cubic VAu3Se4 (space group P-43m) was studied in r2SCAN+rVV10, where its electron effective mass equals 1.76 m_0.